DFT results

According to PBEsol, V_Ni (q = 0) (site 2 of 2) in Ni₃Si (P4/mmm) (in-plane strain: +2% biaxial, plane: (001), cell size: 32 atoms, μ_Si at the Si-rich limit) has a defect formation energy of 1.1 eV.
At the BLYP level, C_Si (q = 0) (site 2 of 2) in ordered Ge₀.₅Si₀.₅C (P3m1) (relative to the pure elements, supercell of 32 atoms) (remark: doubtful: it includes the strain energy of another functional's geometry) shows a defect formation energy of 3.4 eV.
At the PBE+D3(BJ) level, a neutral Si vacancy (site 2 of 2) in GeSi5N8 (I-4) (28-atom cell, from the pure elements) (remark: doubtful: it includes the strain energy of another functional's geometry) shows a defect formation energy of 10.0 eV.
According to PET-OMAD-S (machine-learned potential), a neutral C vacancy in NbC (I4/mmm) (under +1.6% of biaxial strain in the (001) plane, 32-atom cell, Nb-rich) has a defect formation energy of -1.3 eV.
At the LDA level, Ge_Si (q = 0) (next to 3 C and 1 Ge) in CGe₂Si₃ (P3m1) (relative to the pure elements, supercell of 24 atoms) shows a defect formation energy of 0.0 eV.
At the SevenNet-l3i5 (machine-learned potential) level, V_O (q = 0) (next to 2 Si and 1 Sn) in ordered Sn₀.₅Si₀.₅O₂ (P4̄2₁m) (relative to the pure elements, supercell of 24 atoms) shows a defect formation energy of 3.8 eV.
According to r2SCAN, a neutral Hg-on-S antisite in Hg3STe2 (P3m1) (24-atom cell, from the pure elements) (remark: doubtful) has a defect formation energy of 1.2 eV.
At the PBE level, a neutral Ba vacancy in BaZrO3 (I4/mcm) (30-atom cell, from the pure elements) shows a defect formation energy of 8.3 eV.
According to PBEsol, Zrᵢ (q = 0) in hcp Zr (relative to the pure elements, supercell of 36 atoms) has a defect formation energy of 3.2 eV.
At the PET-MAD-S 1.6 (machine-learned potential) level, Mo_S (q = 0) (next to 3 Mo) in MoS₄Ti (P6̄m2) (relative to the pure elements, supercell of 24 atoms) (remark: doubtful: it includes the strain energy of another functional's geometry) shows a defect formation energy of 3.4 eV.
According to rev-vdW-DF2, Moᵢ (q = 0) in ordered W₀.₅Mo₀.₅Te₂ (P6̄m2) (relative to the pure elements, supercell of 24 atoms) has a defect formation energy of 2.9 eV.
At the PET-OMat-S+D3(BJ) (machine-learned potential) level, Ga_Cu (q = 0) (site 2 of 2) in Cu₂GaInO₄ (Pmma) (relative to the pure elements, supercell of 32 atoms) shows a defect formation energy of 0.0 eV.
According to PBEsol, Cᵢ (q = 0) in ordered Hf₀.₅Ti₀.₅Si₂ (F222) (relative to the pure elements, supercell of 36 atoms) has a defect formation energy of 1.9 eV.
According to PBE, Mo_Te (q = 0) (next to 3 Re) in MoRe₃S₄Te₄ (R3m) (relative to the pure elements, supercell of 24 atoms) has a defect formation energy of 3.0 eV.
According to MACE-MPA-0 (machine-learned potential), V_Se (q = 0) (next to 1 Ge and 2 Sn) in Ge₃SSe₃Sn (Pm) (relative to the pure elements, supercell of 32 atoms) (remark: doubtful: it includes the strain energy of another functional's geometry) has a defect formation energy of 1.9 eV.
According to r2SCAN, a neutral Ni-on-Si antisite (next to 2 Ir, 2 Ni and 6 Si) in Ir2NiSi6 (C2/m) (36-atom cell, from the pure elements) (remark: doubtful: it includes the strain energy of another functional's geometry) has a defect formation energy of 1.1 eV.
According to PBEsol, V_O (q = 0) (next to 1 Ge) in GeHfO₈TiZr (C2) (relative to the pure elements, supercell of 24 atoms) (remark: doubtful: it relaxed to a cell whose proportions differ from the given one's by over 8%) has a defect formation energy of 4.0 eV.
According to PET-OMat-S (machine-learned potential), a neutral Nb vacancy in Nb2VSi6 (C222) (36-atom cell, from the pure elements) has a defect formation energy of 3.9 eV.
According to WC, Hᵢ (q = 0) in ordered Sn₀.₇₅Si₀.₂₅C (P4̄3m) (relative to the pure elements, supercell of 32 atoms) (remark: doubtful: it includes the strain energy of another functional's geometry) has a defect formation energy of 2.1 eV.
According to rVV10, a neutral Se-on-Mo antisite in TiMoSe2Te2 (P3m1) (24-atom cell, from the pure elements) (remark: doubtful: it includes the strain energy of another functional's geometry) has a defect formation energy of 3.8 eV.
According to PBE, Y_La (q = 0) in Al₂LaO₆Y (R32) (relative to the pure elements, supercell of 40 atoms) has a defect formation energy of 0.0 eV.
At the MACE-MPA-0 (machine-learned potential) level, a neutral Li interstitial in Sn2GeSi (P3m1) (36-atom cell, from the pure elements) shows a defect formation energy of -0.2 eV.
At the r²SCAN+rVV10 level, V_Ca (q = 0) in CCaFKO₃ (P6̄m2) (relative to the pure elements, supercell of 28 atoms) (remark: doubtful: it includes the strain energy of another functional's geometry) shows a defect formation energy of 11.2 eV.
At the PBE level, V_P (q = 0) in B₆P (R3̄m) (28-atom host supercell, P-rich regime) shows a defect formation energy of 6.3 eV.
At the WC level, V_Zn (q = 0) (4-fold site) in AsCaSbZn₂ (P3m1) (relative to the pure elements, supercell of 30 atoms) (remark: doubtful: it includes the strain energy of another functional's geometry) shows a defect formation energy of 0.7 eV.
At the PBE level, Baᵢ (q = 0) in BaO₆SrTi₂ (R3m) (relative to the pure elements, supercell of 30 atoms) (remark: doubtful) shows a defect formation energy of 6.5 eV.
At the LDA level, V_O (q = 0) (site 6 of 7) in GeInO₇ScSi (P1) (relative to the pure elements, supercell of 33 atoms) (remark: doubtful: it includes the strain energy of another functional's geometry) shows a defect formation energy of 5.9 eV.
At the LDA level, Zr_Ge (q = 0) (4-fold site) in Ge₅N₈Zr (R3̄m) (relative to the pure elements, supercell of 28 atoms) shows a defect formation energy of -2.9 eV.
According to SevenNet-l3i5 (machine-learned potential), a neutral In interstitial in rock-salt InN (Fm-3m) (32-atom cell, N-rich) has a defect formation energy of 5.6 eV.
At the PBE level, a neutral O interstitial in Zn2SnGeO6 (R3) (40-atom cell, from the pure elements) shows a defect formation energy of 2.4 eV.
At the rVV10 level, a neutral Ge vacancy (site 3 of 4) in SnGe4STe4 (Cm) (30-atom cell, from the pure elements) shows a defect formation energy of 1.0 eV.
At the PET-OMat-S (machine-learned potential) level, a neutral As vacancy (site 4 of 6) in AlB5As6 (Pm) (24-atom cell, from the pure elements) shows a defect formation energy of 2.3 eV.